| Crystal | Symmetry | observed | Theory | Rigidity modulus [GPa] | Young modulus [GPa] |
|---|---|---|---|---|---|
| monoclinic Ti₄N₃ (titanium nitride) | C2/m | - | r2SCAN | 134 | 338 |
| tetragonal MgTi₄N₅ (magnesium titanium nitride) | I4/m | - | r2SCAN | 205 | 491 |
| monoclinic TiNb₅C₆ (titanium niobium carbide) | C2/m | - | r2SCAN | 214 | 519 |
| rhombohedral InSiSe₃ | R3̄ | - | r²SCAN+rVV10 | 19 | 47 |
| monoclinic Na₂Zn(PO₄)(OH) | P2₁/c | - | r2SCAN | 25 | 65 |
| hexagonal Ti₃₅Sn intermetallic | P6̄m2 | - | r2SCAN | 49 | 128 |
| NdNi2In | Pmma | - | r2SCAN | 38 | 100 |
| Co2ZnB | C2/m | - | PBEsol | 81 | 214 |
| Mn2GeO4 | Imma | - | r2SCAN | 60 | 160 |
| Sc11W12SbO48 | P2/m | - | r²SCAN+U | 98 | 254 |
| tetragonal ThRh₂Ge₂ (thorium rhodium germanide) | I4/mmm | - | r2SCAN | 75 | 194 |
| tetragonal calcium tungstate | - | shear modulus = 37.18 GPa (tetragonal, 295 K, Hill average of single-crystal elastic constants), Young's modulus = 96 GPa | r²SCAN+rVV10 | 39 | 103 |
| Pd4GaGe3 | Cm | - | r2SCAN | 26 | 72 |
| rhombohedral Hf₂Ta₂C₃ (hafnium tantalum carbide) | R3̄m | - | r2SCAN | 182 | 441 |
| monoclinic MgHg₂Cd₂Se₅ (magnesium mercury cadmium selenide) | C2 | - | r²SCAN+rVV10 | 14 | 39 |
| tetragonal Mg₂₃Zn₈WTe₃₂ (magnesium zinc tungsten telluride) | P4̄2m | - | r²SCAN+rVV10 | 15 | 39 |
| hexagonal antiperovskite Ba₃SbN | - | - | r2SCAN | 13 | 34 |
| pyrochlore Lu₂Ru₂O₇ | - | - | r²SCAN+U | 104 | 268 |
| cubic Pd₂InAl intermetallic | Fm3̄m | - | r2SCAN | 34 | 94 |
| Ca3Ni4Sn4 | I-43m | - | r2SCAN | 27 | 74 |
| rhombohedral AlGePo | R3̄m | - | r²SCAN+rVV10 | 19 | 48 |
| Sc3CrO6 | R-3 | - | r²SCAN+U | 87 | 227 |
| hexagonal SnTa₃S₆ (tin tantalum sulfide) | P6₃/mcm | - | r²SCAN+rVV10 | 49 | 119 |
| ZrPtZn | Cmcm | - | r2SCAN | 52 | 140 |
| tetragonal Ta₂Mo intermetallic | I4/mmm | - | r2SCAN | 58 | 159 |
| rhombohedral La₆WO₁₂ (lanthanum tungsten oxide) | R3̄ | - | r²SCAN+rVV10 | 55.1 | 146 |
| monoclinic Cd(VO)₂(PO₄)₂ | P2₁/c | - | r²SCAN+U | 47 | 122 |
| monoclinic Na₂Ni₂B₁₂O₂₁ | C2/c | - | r2SCAN | 45 | 109 |
| hexagonal Rh₃BSb | P6₃/mmc | - | r2SCAN | 86 | 225 |
| trigonal ZrSnSe₄ (zirconium tin selenide) | P3̄m1 | - | r²SCAN+rVV10 | 21 | 53 |
| monoclinic ScZr₄N₄ (scandium zirconium nitride) | C2/m | - | r2SCAN | 123 | 307 |
| orthorhombic CaSiO₃ (calcium metasilicate) | P2₁2₁2₁ | - | r2SCAN | 37 | 87 |